Calculated properties

rev-vdW-DF2//r2SCAN+rVV10 gives SiH(NMe2)3 adsorbed on fluorinated anatase TiO2(101), with 5.2 terminal F and 5.2 bridging F per nm² (coverage 0.86 per nm², intact) (remark: not checked against measurements; the gap nearly closes, so it's sensitive to the cell and method; at best metastable, as a reacted form is lower in r2SCAN+rVV10) a binding energy to the surface (negative if bound) of -1.01 eV.

r2SCAN+rVV10 gives dicobalt hexacarbonyl tert-butylacetylene adsorbed on hydroxylated hexagonal La2O3(0001), with 10.0 OH per nm² (non-dissociative adsorption, θ = 0.83 nm⁻²) (remark: not checked against measurements; one of several forms of this termination; the surface is metastable, as it has a lower form; a bond of the surface opens) a binding energy to the surface (negative if bound) of -1.80 eV.

HSE06-D3//r2SCAN+rVV10 gives MoCl5 adsorbed on a free monolayer of WS2 (coverage 0.72 per nm², intact) (remark: not checked against measurements; the gap nearly closes, so it's sensitive to the cell and method) a binding energy to the surface (negative if bound) of -0.84 eV.

RPBE//rev-vdW-DF2 gives H2 adsorbed on Ir(211) precovered with 2.2 (EtCp) per nm² (1.82 nm² cell) (remark: the same calculation in rev-vdW-DF2 missed its lab check on clean surfaces) a ΔE$_{ads}$ (negative for stable adsorption) of 0.04 eV.

r2SCAN+rVV10 predicts that SiMe3(NMe2) adsorbed on GaAs(100)-(2×2), ending in As-S pairs (non-dissociative adsorption, θ = 0.78 nm⁻²) (remark: not checked against measurements) has a binding energy to the surface (negative if bound) of -0.67 eV.

r2SCAN+rVV10//rev-vdW-DF2 gives Al(CH3CH(CH2)CH3)Cl2 adsorbed on Al/Cu-terminated η2-CuAl(001) (axes b < c < a) (remark: the same calculation in rev-vdW-DF2 missed its lab check) a ΔE$_{ads}$ (negative for stable adsorption) of -2.40 eV and a formation energy w.r.t. Al(s) + CH$_{4}$(g) + HCl(g) + H$_{2}$(g) of -1.76 eV.

RPBE//rev-vdW-DF2 predicts that Rh(EtCp)(CO)2 adsorbed on Rh(111) precovered with 5.7 NH per nm² (1.57 nm² cell) (remark: the same calculation in rev-vdW-DF2 missed its lab check on clean surfaces) has a ΔE$_{ads}$ (negative for stable adsorption) of -0.15 eV.

ωB97M-V//r2SCAN+rVV10 gives O$_{2}$ on GaN(10$\bar{1}$0) (F on every top Ga, H on every top N, one each) (non-dissociative adsorption, θ = 1.01 nm⁻²) (remark: not checked against measurements; at best metastable, as a reacted form is lower in r2SCAN+rVV10) a binding energy to the surface (negative if bound) of -0.19 eV.